DFT results

compound, case, functional, remark, result
bare Ru(0001) slab, "dimethylbis(methylcyclopentadienyl)hafnium adsorbed on a full inhibitor layer of butanethiol (bound by BuSH → C4H9S* + ½ H2; 5.7 per nm²), 1.57 nm² surface unit cell", optB88-vdW//r²SCAN+rVV10, not checked against measurements, non-dissociative adsorption energy (negative if bound) -0.80 eV
bare W(110) slab, "tetrakis(dimethylamido)hafnium adsorbed on a full inhibitor layer of benzoic acid (bound by PhCOOH → C7H5O2* + ½ H2; 2.0 per nm²), 1.48 nm² surface unit cell", transition-state theory on rev-vdW-DF2//r²SCAN+rVV10, not checked against measurements; with estimated vibrations, kB T² d ln k_des/dT for molecular desorption at 250 °C 0.65 eV; log10 of the first-order rate constant for molecular desorption in s⁻¹ at 150 °C 11.4; log10 of the first-order rate constant for molecular desorption in s⁻¹ at 250 °C 12.9
disordered RuO₂ on Ru(0001) with an OH density of 3.8 nm⁻² (ruthenium native-oxide model), "reaction O-H* + Mo(NMe2)4 → O-Mo(NMe2)3* + HNMe2 (Mo(NMe2)4 = tetrakis(dimethylamido)molybdenum), 1.57 nm² surface unit cell", rev-vdW-DF2//r²SCAN+rVV10, r2SCAN+rVV10 missed its lab check on barriers; a lower path may exist; includes a change of the surface's moments; includes a rearrangement of the surface; its electronic state is in doubt; one patch of a glass that a learned potential made, activation barrier from the adsorbed state -0.10 eV
bare Cu(111) slab, "reaction Ru(EtCp)2 → Ru(EtCp)* + EtCp* (Ru(EtCp)2 = bis(ethylcyclopentadienyl)ruthenium) at a full inhibitor layer of butylsilane (bound by SiH3(nBu) → SiC4H11* + ½ H2; 6.1 per nm²), A = 1.48 nm², P = 10 Pa", transition-state theory on rev-vdW-DF2//r²SCAN+rVV10, "not checked against measurements; a surface atom is drawn up, over an unknown barrier; from a constrained structure, not a true saddle; its electronic state is in doubt; the final products' energy is unknown; with estimated vibrations", "log10(net TOF / s⁻¹) at 150 °C, without competing reactions -57.4; log10(net TOF / s⁻¹) at 250 °C, without competing reactions -46.5; log10(net TOF / s⁻¹) at 350 °C, without competing reactions -39.1"
"HfO₂(1̄11) (monoclinic, hydroxylated, terminal OH 2.3/nm², bridging OH 2.3/nm²)", "reaction O-H* + Ru(EtCp)2 → O-Ru(EtCp)* + EtCpH (Ru(EtCp)2 = bis(ethylcyclopentadienyl)ruthenium) at a full inhibitor layer of (dimethylamino)trimethylsilane (bound by SiMe3(NMe2) + H* → SiC3H9* + C2H7N; 3.1 per nm²), less one molecule per cell,, A = 1.31 nm², P = 10 Pa", transition-state theory on ωB97M-V//r²SCAN+rVV10, not checked against measurements; the reference layer relaxed to a lower form; with estimated vibrations, "Arrhenius activation energy at 250 °C, relative to the adsorbed state 2.35 eV; log10 of the first-order rate constant for reaction of the adsorbed species, in s⁻¹, at 250 °C -9.5; log10 of the reaction probability at 250 °C -21.5"
amorphous Al₂O₃ film surface with an areal OH density of 7.2/nm², "GaCl3 adsorbed on a full inhibitor layer of aniline (bound by aniline + OH* → C6H6N* + H2O; 4.5 per nm²), less one molecule per cell,, 1.11 nm² surface unit cell", transition-state theory on rev-vdW-DF2//r²SCAN+rVV10, not checked against measurements; it binds more strongly between the inhibitors; one patch of a glass that a learned potential made; rates may be too high at low temperature; the slab has a lower form; with estimated vibrations, kB T² d ln k_des/dT for molecular desorption at 250 °C 1.03 eV; log10 of the first-order rate constant for molecular desorption in s⁻¹ at 150 °C 6.2; log10 of the first-order rate constant for molecular desorption in s⁻¹ at 250 °C 8.6; log10 of the first-order rate constant for molecular desorption in s⁻¹ at 350 °C 10.1
"a-SiO₂/O-Co(C₅H₅)* with 4.1 OH nm⁻², formed via O-H* + CoCp2 → O-Co(C₅H₅)* + CpH", "reaction Co(C5H5)* + H2 → CoH* + CpH, A = 1.45 nm², P = 10 Pa", transition-state theory on rev-vdW-DF2//r²SCAN+rVV10, not checked against measurements; a spin crossing wasn't calculated; one patch of a glass that a learned potential made; the precursor's own reaction is doubtful; the slab has a lower form, "Arrhenius activation energy at 250 °C, relative to the adsorbed state 0.67 eV; log10 of the first-order rate constant for reaction of the adsorbed species, in s⁻¹, at 250 °C 5.7; log10 of the reverse rate constant in s⁻¹ at 250 °C 12.5; log10 of the forward rate per site in s⁻¹ at 250 °C, ignoring the reverse reaction 2.6"
clean TiN(100), "reaction Ir(acac)3 → IrC5H7O2* + C5H7O2* + C5H7O2* (in which further bonds part too; Ir(acac)3 = tris(acetylacetonato)iridium), 1.78 nm² surface unit cell", rev-vdW-DF2//r²SCAN+rVV10, r2SCAN+rVV10 missed its lab check on barriers; a structure isn't fully relaxed, ETS relative to the separated reactants -2.90 eV
non-crystalline Si₃N₄ with 4.3 surface NH₂ and 4.3 surface NH per square nanometer, "reaction N-H* + NiCp2 → N-Ni(C5H5)* + CpH (NiCp2 = bis(cyclopentadienyl)nickel), 1.16 nm² surface unit cell", r²SCAN+rVV10, not checked against measurements; its edge-sharing tetrahedra may be unusually reactive; one patch of a glass that a learned potential made; the slab has a lower form, "reaction energy to the adsorbed products, relative to the separated reactants 0.01 eV; E(separated products) − E(separated reactants) 0.87 eV; annealed-surface reaction energy, separated reactants to separated products 0.62 eV; product desorption energy 0.86 eV"
"O-precovered Mo(110) (θ = 0.5 ML, threefold hollows, 2×1 structure)", "tricarbonyl(trimethylenemethane)ruthenium adsorbed on a full inhibitor layer of aniline (bound by aniline → C6H6N* + ½ H2; 3.9 per nm²), less one molecule per cell,, A = 1.82 nm², P = 10 Pa", transition-state theory on optB88-vdW//r²SCAN+rVV10, not checked against measurements; with estimated vibrations, "log₁₀ of the equilibrium fractional surface coverage of the undissociated molecule at 250 °C, reactions excluded -7.3"